DFT results

alpha-aluminium oxide, Hf_Al defect, charge-neutral, 1 unpaired spin
functional: DFT (r2SCAN)
interatomic separation r(Hf-O) for the 3 O atoms closest to Hf: 2.01 Å
Hf–O stretching force constant for the 3 nearest O neighbors: 11.9 eV/Å²
distance from Hf to each of its 4th through 6th closest O neighbors: 2.18 Å
Hf–O stretching force constant for the 4th to 6th nearest O atoms: 7.1 eV/Å²